DFT results

The (11-21) surface of Ni2Al3 (P-3m1) (outer planes as cut: Ni/Al/Al/Ni at depths of 0.0/0.4/0.9/1.3 Å, axes: 4.0 × 4.0 × 4.9 Å) was studied in optB88-vdW//rev-vdW-DF2 (remark: not checked against measurements), where its work function Φ equals 4.40 eV.

Within RPBE on rescaled PBEsol geometries, the (10-10) facet of ruthenium metal (Ru) (P6_3/mmc) (unreconstructed terrace terminated by two closely spaced atomic layers) (remark: not checked against measurements) is found to have a work function Φ of 4.60 eV. In the lab, Ru (hcp, P63/mmc) shows a work function of 5.14 eV (single crystal, (10-10) face).

The (100) facet of carbon (C) (Fd-3m) (19.6 Å thick slab, relaxed (1×1) surface, cleaved between atomic layers 0.89 Å apart) was studied in r²SCAN, where its work function Φ equals 6.83 eV. Experimentally, it has a work function of 5.3 eV (diamond, single crystal, (100) face, clean hydrogen-free (2x1) surface).

Within GGA-PBEsol, the (7 5 -1) face of copper (Cu) (Fm-3m) (unreconstructed (110) vicinal) (remark: not checked against measurements) is found to have a work function Φ of 4.46 eV.

Within GGA-PBEsol, the (331) facet of aluminum (Al) (Fm-3m) (unreconstructed (111) vicinal) (remark: not checked against measurements) is found to have a work function Φ of 4.07 eV. As measured, Al (Fm-3m) has a work function of 4.08 eV (approximate, electrode metal).

The (001) facet of zirconium trialuminide (ZrAl3) (I4/mmm) (outer planes as cut: Al/Zr/Al2/Zr at depths of 0.0/0.1/2.2/4.2 Å, axes: 4.0 × 4.0 × 17.3 Å) was studied in r²SCAN+rVV10//rev-vdW-DF2 (remark: not checked against measurements), where its work function Φ equals 4.22 eV. Experiment gives ZrAl3 (phase not stated) a work function of 3.31 eV (1400 K, approximate).

The (213) facet of vanadium trialuminide (VAl3) (I4/mmm) (outer planes as cut: Al/V/Al/Al at depths of 0.0/0.4/0.7/1.1 Å, axes: 3.8 × 3.8 × 8.3 Å) was studied in r²SCAN+rVV10//rev-vdW-DF2 (remark: not checked against measurements), where its work function Φ equals 4.37 eV.

Within RPBE, Co(0001) with 1/4 ML of substitutional W in the topmost layer (remark: the added element's arrangement is assumed) is found to have a work function Φ of 4.96 eV.